PBEsol (partly with r2SCAN force constants) + T-matrix and Boltzmann transport predicts that Ca on Si's site in 4H-SiC (space group P63mc) (4H polytype, quasi-cubic (k) Si site, charge -2, no free-carrier scattering, 1e20 defects/cm³) (remark: the same calculation in r2SCAN missed its lab check on dopants that give free carriers; the defect's scattering is probably a little low; from a small supercell, whose images affect the defect strongly) has an average phonon-defect scattering rate at 2 THz of 0.71 ns⁻¹, an average phonon-defect scattering rate at 3 THz of 6.1 ns⁻¹, an average phonon-defect scattering rate at 4 THz of 100 ns⁻¹, an average phonon-defect scattering rate at 6 THz of 120 ns⁻¹, an average phonon-defect scattering rate at 8 THz of 110 ns⁻¹ and an average phonon-defect scattering rate at 12 THz of 83 ns⁻¹. PBEsol (partly with r2SCAN force constants) + T-matrix and Boltzmann transport predicts that Ge replacing In in wurtzite InN (space group P6_3mc) (N_defect = 1e20 cm^-3, charge state +1, free-carrier scattering omitted) (remark: the same calculation in r2SCAN missed its lab check on dopants that give free carriers; the defect's scattering is probably a little low; the host's gap nearly or wholly closes in this functional) has an average phonon-defect scattering rate at 0.5 THz of 0.012 ns⁻¹, an average phonon-defect scattering rate at 1 THz of 0.19 ns⁻¹, an average phonon-defect scattering rate at 1.5 THz of 1.0 ns⁻¹, an average phonon-defect scattering rate at 2 THz of 3.6 ns⁻¹, an average phonon-defect scattering rate at 3 THz of 29 ns⁻¹ and an average phonon-defect scattering rate at 4 THz of 54 ns⁻¹. HSE06 (partly with r2SCAN force constants) + T-matrix and Boltzmann transport gives an interstitial H atom in C (space group Fd-3m) (neutral charge state, 1 unpaired electron, defect concentration 1 × 10²⁰ cm⁻³) (remark: the same calculation in r2SCAN missed its lab check; leaves out scattering by the defect's spin or reorientation; from a small supercell, whose images affect the defect strongly) an average phonon-defect scattering rate at 4 THz of 0.062 ns⁻¹, an average phonon-defect scattering rate at 6 THz of 0.34 ns⁻¹, an average phonon-defect scattering rate at 8 THz of 1.2 ns⁻¹, an average phonon-defect scattering rate at 12 THz of 10 ns⁻¹, an average phonon-defect scattering rate at 16 THz of 87 ns⁻¹ and an average phonon-defect scattering rate at 24 THz of 68 ns⁻¹. r2SCAN + T-matrix and Boltzmann transport predicts that Y replacing Al in α-Al2O3 (charge state 0, 1×10²⁰ defects per cm³) (remark: this method missed its lab check) has an average phonon-defect scattering rate at 2 THz of 1.3 ns⁻¹, an average phonon-defect scattering rate at 3 THz of 18 ns⁻¹, an average phonon-defect scattering rate at 4 THz of 230 ns⁻¹, an average phonon-defect scattering rate at 6 THz of 140 ns⁻¹, an average phonon-defect scattering rate at 8 THz of 120 ns⁻¹ and an average phonon-defect scattering rate at 12 THz of 160 ns⁻¹. HSE06 (partly with r2SCAN force constants) + T-matrix and Boltzmann transport gives V_O in rutile SnO2 (space group P4_2/mnm) (N_defect = 1e20 cm^-3, charge state +2, free-carrier scattering omitted) (remark: the same calculation in r2SCAN missed its lab check on dopants that give free carriers; the defect's scattering is probably a little low; a lower structure may have been missed; this charge state may not be the stable one) an average phonon-defect scattering rate at 1.5 THz of 2.2 ns⁻¹, an average phonon-defect scattering rate at 2 THz of 8.7 ns⁻¹, an average phonon-defect scattering rate at 3 THz of 51 ns⁻¹, an average phonon-defect scattering rate at 4 THz of 55 ns⁻¹, an average phonon-defect scattering rate at 6 THz of 77 ns⁻¹ and an average phonon-defect scattering rate at 8 THz of 93 ns⁻¹. HSE06 (partly with r2SCAN force constants) + T-matrix and Boltzmann transport predicts that Mo replacing B in zinc-blende BP (N_defect = 1e20 cm^-3, charge state -1, free-carrier scattering omitted) (remark: the same calculation in r2SCAN missed its lab check on dopants that give free carriers; from a small supercell, whose images affect the defect strongly) has an average phonon-defect scattering rate at 1.5 THz of 0.43 ns⁻¹, an average phonon-defect scattering rate at 2 THz of 1.7 ns⁻¹, an average phonon-defect scattering rate at 3 THz of 26 ns⁻¹, an average phonon-defect scattering rate at 4 THz of 650 ns⁻¹, an average phonon-defect scattering rate at 6 THz of 87 ns⁻¹ and an average phonon-defect scattering rate at 8 THz of 160 ns⁻¹. r2SCAN + T-matrix and Boltzmann transport gives an interstitial Si atom in diamond-cubic Ge (N_defect = 1e20 cm^-3, charge state +2, free-carrier scattering omitted) (remark: this method missed its lab check on dopants that give free carriers) an average phonon-defect scattering rate at 0.5 THz of 0.013 ns⁻¹, an average phonon-defect scattering rate at 1 THz of 0.24 ns⁻¹, an average phonon-defect scattering rate at 1.5 THz of 3.6 ns⁻¹, an average phonon-defect scattering rate at 2 THz of 73 ns⁻¹, an average phonon-defect scattering rate at 3 THz of 44 ns⁻¹ and an average phonon-defect scattering rate at 4 THz of 130 ns⁻¹. r2SCAN + T-matrix and Boltzmann transport gives substitutional H in Si-I (1E20 defects/cm3 of charge +1, H shifted off its lattice site (interstitial-like, adjacent vacancy), phonon scattering by carriers not included) (remark: this method missed its lab check on dopants that give free carriers; rough, as an atom is too loosely held to be harmonic) an average phonon-defect scattering rate at 1 THz of 2.1 ns⁻¹, an average phonon-defect scattering rate at 1.5 THz of 28 ns⁻¹, an average phonon-defect scattering rate at 2 THz of 620 ns⁻¹, an average phonon-defect scattering rate at 3 THz of 140 ns⁻¹, an average phonon-defect scattering rate at 4 THz of 130 ns⁻¹ and an average phonon-defect scattering rate at 6 THz of 140 ns⁻¹. r2SCAN + T-matrix and Boltzmann transport predicts that Hf replacing Ga in wurtzite GaN (space group P6_3mc) (N_defect = 1e20 cm^-3, charge state +1, free-carrier scattering omitted) (remark: this method missed its lab check on dopants that give free carriers; the defect's scattering is probably a little low) has an average phonon-defect scattering rate at 1 THz of 0.20 ns⁻¹, an average phonon-defect scattering rate at 1.5 THz of 1.3 ns⁻¹, an average phonon-defect scattering rate at 2 THz of 6.0 ns⁻¹, an average phonon-defect scattering rate at 3 THz of 120 ns⁻¹, an average phonon-defect scattering rate at 4 THz of 81 ns⁻¹ and an average phonon-defect scattering rate at 6 THz of 34 ns⁻¹. r2SCAN + T-matrix and Boltzmann transport gives an interstitial Al atom in zinc-blende GaAs (space group F-43m) (N_defect = 1e20 cm^-3, charge state +3, free-carrier scattering omitted) (remark: this method missed its lab check on dopants that give free carriers; the defect's scattering is probably a little low) an average phonon-defect scattering rate at 0.5 THz of 0.0097 ns⁻¹, an average phonon-defect scattering rate at 1 THz of 0.26 ns⁻¹, an average phonon-defect scattering rate at 1.5 THz of 4.2 ns⁻¹, an average phonon-defect scattering rate at 2 THz of 65 ns⁻¹, an average phonon-defect scattering rate at 3 THz of 51 ns⁻¹ and an average phonon-defect scattering rate at 4 THz of 230 ns⁻¹. PBEsol (partly with r2SCAN force constants) + T-matrix and Boltzmann transport predicts that B replacing In in zinc-blende InP (space group F-43m) (charge state 0, 1×10²⁰ defects per cm³) (remark: the same calculation in r2SCAN missed its lab check) has an average phonon-defect scattering rate at 0.5 THz of 0.10 ns⁻¹, an average phonon-defect scattering rate at 1 THz of 2.4 ns⁻¹, an average phonon-defect scattering rate at 1.5 THz of 20 ns⁻¹, an average phonon-defect scattering rate at 2 THz of 64 ns⁻¹ and an average phonon-defect scattering rate at 3 THz of 230 ns⁻¹. r2SCAN + T-matrix and Boltzmann transport gives F on Sb's site in zinc-blende GaSb (space group F-43m) (neutral, F relaxed off the site, like an interstitial beside a vacancy, 1e20 defects/cm³) (remark: this method missed its lab check) an average phonon-defect scattering rate at 0.5 THz of 0.36 ns⁻¹, an average phonon-defect scattering rate at 1 THz of 7.7 ns⁻¹, an average phonon-defect scattering rate at 1.5 THz of 58 ns⁻¹, an average phonon-defect scattering rate at 2 THz of 93 ns⁻¹ and an average phonon-defect scattering rate at 3 THz of 110 ns⁻¹. PBEsol (partly with r2SCAN force constants) + T-matrix and Boltzmann transport predicts that an interstitial Ni atom in cubic BAs (charge state 0, 1×10²⁰ defects per cm³) (remark: the same calculation in r2SCAN missed its lab check) has an average phonon-defect scattering rate at 1.5 THz of 3.8 ns⁻¹, an average phonon-defect scattering rate at 2 THz of 430 ns⁻¹, an average phonon-defect scattering rate at 3 THz of 17 ns⁻¹, an average phonon-defect scattering rate at 4 THz of 21 ns⁻¹, an average phonon-defect scattering rate at 6 THz of 26 ns⁻¹ and an average phonon-defect scattering rate at 8 THz of 29 ns⁻¹. r2SCAN + T-matrix and Boltzmann transport gives Se replacing O in GaInZnO4 (space group R3m) (ordered configuration, O site (1 Ga, 3 Zn neighbors), charge state q = 0, n_def = 1 × 10²⁰ cm⁻³) (remark: this method missed its lab check; the real, disordered material conducts heat much less well) an average phonon-defect scattering rate at 0.5 THz of 0.013 ns⁻¹, an average phonon-defect scattering rate at 1 THz of 0.30 ns⁻¹, an average phonon-defect scattering rate at 1.5 THz of 3.5 ns⁻¹, an average phonon-defect scattering rate at 2 THz of 81 ns⁻¹, an average phonon-defect scattering rate at 3 THz of 64 ns⁻¹ and an average phonon-defect scattering rate at 4 THz of 69 ns⁻¹. PBEsol (partly with r2SCAN force constants) + T-matrix and Boltzmann transport predicts that Gd replacing Mg in rock-salt MgO (N_defect = 1e20 cm^-3, charge state +1, free-carrier scattering omitted) (remark: the same calculation in r2SCAN missed its lab check on dopants that give free carriers; the defect's scattering is probably a little low) has an average phonon-defect scattering rate at 2 THz of 4.4 ns⁻¹, an average phonon-defect scattering rate at 3 THz of 67 ns⁻¹, an average phonon-defect scattering rate at 4 THz of 430 ns⁻¹, an average phonon-defect scattering rate at 6 THz of 88 ns⁻¹, an average phonon-defect scattering rate at 8 THz of 110 ns⁻¹ and an average phonon-defect scattering rate at 12 THz of 200 ns⁻¹. r2SCAN + T-matrix and Boltzmann transport predicts that Ni replacing Ga in beta-Ga2O3 (space group C2/m) (octahedral Ga site, charge -1, 2 unpaired electrons, no free-carrier scattering, 1e20 defects/cm³) (remark: this method missed its lab check on dopants that give free carriers; the defect's scattering is probably a little low; leaves out scattering by the defect's spin or reorientation; the longest shear waves are probably too slow) has an average phonon-defect scattering rate at 1 THz of 0.050 ns⁻¹. PBEsol (partly with r2SCAN force constants) + T-matrix and Boltzmann transport predicts that S replacing As in zinc-blende AlAs (N_defect = 1e20 cm^-3, charge state +1, free-carrier scattering omitted) (remark: the same calculation in r2SCAN missed its lab check on dopants that give free carriers; the defect's scattering is probably a little low) has an average phonon-defect scattering rate at 0.5 THz of 0.0067 ns⁻¹, an average phonon-defect scattering rate at 1 THz of 0.12 ns⁻¹, an average phonon-defect scattering rate at 1.5 THz of 0.71 ns⁻¹, an average phonon-defect scattering rate at 2 THz of 4.2 ns⁻¹, an average phonon-defect scattering rate at 3 THz of 44 ns⁻¹ and an average phonon-defect scattering rate at 4 THz of 77 ns⁻¹. PBEsol (partly with r2SCAN force constants) + T-matrix and Boltzmann transport predicts that Si replacing Al in zinc-blende AlSb (N_defect = 1e20 cm^-3, charge state +1, free-carrier scattering omitted) (remark: the same calculation in r2SCAN missed its lab check on dopants that give free carriers; the defect's scattering is probably a little low) has an average phonon-defect scattering rate at 0.5 THz of 0.0059 ns⁻¹, an average phonon-defect scattering rate at 1 THz of 0.16 ns⁻¹, an average phonon-defect scattering rate at 1.5 THz of 5.8 ns⁻¹, an average phonon-defect scattering rate at 2 THz of 23 ns⁻¹ and an average phonon-defect scattering rate at 3 THz of 17 ns⁻¹. HSE06 (partly with r2SCAN force constants) + T-matrix and Boltzmann transport predicts that V_P in zinc-blende GaP (space group F-43m) (N_defect = 1e20 cm^-3, charge state +1, free-carrier scattering omitted) (remark: the same calculation in r2SCAN missed its lab check on dopants that give free carriers; the defect's scattering is probably a little low; a lower structure may have been missed; this charge state may not be the stable one; rough, as an atom is too loosely held to be harmonic) has an average phonon-defect scattering rate at 0.5 THz of 0.14 ns⁻¹, an average phonon-defect scattering rate at 1 THz of 11 ns⁻¹, an average phonon-defect scattering rate at 1.5 THz of 120 ns⁻¹, an average phonon-defect scattering rate at 2 THz of 74 ns⁻¹ and an average phonon-defect scattering rate at 3 THz of 66 ns⁻¹. HSE06 (partly with r2SCAN force constants) + T-matrix and Boltzmann transport gives Mo on Zn's site in wurtzite ZnO (space group P63mc) (charge +4, no free-carrier scattering, 1e20 defects/cm³) (remark: the same calculation in r2SCAN missed its lab check on dopants that give free carriers; the defect's scattering is probably a little low; the change in the bonds probably reaches beyond the atoms calculated; the longest shear waves are probably too slow; rough, as an atom is too loosely held to be harmonic) an average phonon-defect scattering rate at 0.5 THz of 0.43 ns⁻¹ and an average phonon-defect scattering rate at 1 THz of 6.9 ns⁻¹. r2SCAN + T-matrix and Boltzmann transport predicts that C on Si's site in zinc-blende GeSi (space group F-43m) (ordered model, neutral, 1e20 defects/cm³) (remark: this method missed its lab check; the real, disordered material conducts heat much less well) has an average phonon-defect scattering rate at 0.5 THz of 0.0015 ns⁻¹, an average phonon-defect scattering rate at 1 THz of 0.031 ns⁻¹, an average phonon-defect scattering rate at 1.5 THz of 0.22 ns⁻¹, an average phonon-defect scattering rate at 2 THz of 1.2 ns⁻¹, an average phonon-defect scattering rate at 3 THz of 24 ns⁻¹ and an average phonon-defect scattering rate at 4 THz of 62 ns⁻¹. HSE06 (partly with r2SCAN force constants) + T-matrix and Boltzmann transport gives an interstitial F atom in c-In2O3 (N_defect = 1e20 cm^-3, charge state -1, free-carrier scattering omitted) (remark: the same calculation in r2SCAN missed its lab check on dopants that give free carriers; the defect's scattering is probably a little low) an average phonon-defect scattering rate at 0.5 THz of 0.029 ns⁻¹, an average phonon-defect scattering rate at 1 THz of 0.38 ns⁻¹, an average phonon-defect scattering rate at 1.5 THz of 1.6 ns⁻¹, an average phonon-defect scattering rate at 2 THz of 4.4 ns⁻¹, an average phonon-defect scattering rate at 3 THz of 22 ns⁻¹ and an average phonon-defect scattering rate at 4 THz of 36 ns⁻¹. PBEsol (partly with r2SCAN force constants) + T-matrix and Boltzmann transport gives Ge replacing In in zinc-blende InAs (space group F-43m) (N_defect = 1e20 cm^-3, charge state +1, free-carrier scattering omitted) (remark: the same calculation in r2SCAN missed its lab check on dopants that give free carriers; the defect's scattering is probably a little low; the host's gap nearly or wholly closes in this functional) an average phonon-defect scattering rate at 0.5 THz of 0.033 ns⁻¹, an average phonon-defect scattering rate at 1 THz of 1.6 ns⁻¹, an average phonon-defect scattering rate at 1.5 THz of 32 ns⁻¹ and an average phonon-defect scattering rate at 2 THz of 49 ns⁻¹. r2SCAN + T-matrix and Boltzmann transport gives Li replacing Al in wurtzite AlN (N_defect = 1e20 cm^-3, charge state -2, free-carrier scattering omitted) (remark: this method missed its lab check on dopants that give free carriers; the defect's scattering is probably a little low) an average phonon-defect scattering rate at 2 THz of 0.30 ns⁻¹, an average phonon-defect scattering rate at 3 THz of 1.5 ns⁻¹, an average phonon-defect scattering rate at 4 THz of 4.7 ns⁻¹, an average phonon-defect scattering rate at 6 THz of 24 ns⁻¹, an average phonon-defect scattering rate at 8 THz of 83 ns⁻¹ and an average phonon-defect scattering rate at 12 THz of 70 ns⁻¹. HSE06 (partly with r2SCAN force constants) + T-matrix and Boltzmann transport gives an interstitial Fe atom in β-Si3N4 (defect density 1e20 cm-3, +1 charge state, 3 unpaired spins, electron-phonon scattering not included) (remark: the same calculation in r2SCAN missed its lab check on dopants that give free carriers; the defect's scattering is probably a little low; leaves out scattering by the defect's spin or reorientation; this method makes the pure crystal's conductivity far too high) an average phonon-defect scattering rate at 2 THz of 0.93 ns⁻¹, an average phonon-defect scattering rate at 3 THz of 9.9 ns⁻¹, an average phonon-defect scattering rate at 4 THz of 220 ns⁻¹, an average phonon-defect scattering rate at 6 THz of 11 ns⁻¹, an average phonon-defect scattering rate at 8 THz of 12 ns⁻¹ and an average phonon-defect scattering rate at 12 THz of 21 ns⁻¹. PBEsol (partly with r2SCAN force constants) + T-matrix and Boltzmann transport predicts that F on P's site in zinc-blende AlP (space group F-43m) (charge +2, F relaxed off the site, no free-carrier scattering, 1e20 defects/cm³) (remark: the same calculation in r2SCAN missed its lab check on dopants that give free carriers; the defect's scattering is probably a little low) has an average phonon-defect scattering rate at 1 THz of 0.56 ns⁻¹, an average phonon-defect scattering rate at 1.5 THz of 3.6 ns⁻¹, an average phonon-defect scattering rate at 2 THz of 16 ns⁻¹, an average phonon-defect scattering rate at 3 THz of 150 ns⁻¹, an average phonon-defect scattering rate at 4 THz of 120 ns⁻¹ and an average phonon-defect scattering rate at 6 THz of 150 ns⁻¹. HSE06 (partly with r2SCAN force constants) + T-matrix and Boltzmann transport predicts that B replacing Zr in monoclinic ZrO2 (1E20 defects/cm3 of charge -1, B shifted off its lattice site (interstitial-like, adjacent vacancy), phonon scattering by carriers not included) (remark: the same calculation in r2SCAN missed its lab check on dopants that give free carriers; the defect's scattering is probably a little low; the host's anharmonic force constants fit less well than usual) has an average phonon-defect scattering rate at 1.5 THz of 6.6 ns⁻¹, an average phonon-defect scattering rate at 2 THz of 22 ns⁻¹, an average phonon-defect scattering rate at 3 THz of 96 ns⁻¹, an average phonon-defect scattering rate at 4 THz of 130 ns⁻¹, an average phonon-defect scattering rate at 6 THz of 170 ns⁻¹ and an average phonon-defect scattering rate at 8 THz of 200 ns⁻¹. r2SCAN + T-matrix and Boltzmann transport predicts that V_O in alpha-BeO (charge state 0, 1×10²⁰ defects per cm³) (remark: this method missed its lab check; a lower structure may have been missed; this charge state may not be the stable one) has an average phonon-defect scattering rate at 3 THz of 0.35 ns⁻¹, an average phonon-defect scattering rate at 4 THz of 1.1 ns⁻¹, an average phonon-defect scattering rate at 6 THz of 5.9 ns⁻¹, an average phonon-defect scattering rate at 8 THz of 22 ns⁻¹, an average phonon-defect scattering rate at 12 THz of 68 ns⁻¹ and an average phonon-defect scattering rate at 16 THz of 81 ns⁻¹. PBEsol (partly with r2SCAN force constants) + T-matrix and Boltzmann transport gives an interstitial Ni atom in cubic BN (charge state 0, 1×10²⁰ defects per cm³) (remark: the same calculation in r2SCAN missed its lab check; rough, as a distortion around the defect is nearly unstable) an average phonon-defect scattering rate at 3 THz of 470 ns⁻¹, an average phonon-defect scattering rate at 4 THz of 610 ns⁻¹, an average phonon-defect scattering rate at 6 THz of 230 ns⁻¹, an average phonon-defect scattering rate at 8 THz of 79 ns⁻¹, an average phonon-defect scattering rate at 12 THz of 220 ns⁻¹ and an average phonon-defect scattering rate at 16 THz of 190 ns⁻¹. PBEsol (partly with r2SCAN force constants) + T-matrix and Boltzmann transport gives Mg on Hf's site in monoclinic HfO2 (space group P21/c) (charge -2, no free-carrier scattering, 1e20 defects/cm³) (remark: the same calculation in r2SCAN missed its lab check on dopants that give free carriers; the defect's scattering is probably a little low; the host's anharmonic force constants fit less well than usual) an average phonon-defect scattering rate at 1.5 THz of 5.6 ns⁻¹, an average phonon-defect scattering rate at 2 THz of 19 ns⁻¹, an average phonon-defect scattering rate at 3 THz of 48 ns⁻¹, an average phonon-defect scattering rate at 4 THz of 65 ns⁻¹, an average phonon-defect scattering rate at 6 THz of 78 ns⁻¹ and an average phonon-defect scattering rate at 8 THz of 96 ns⁻¹.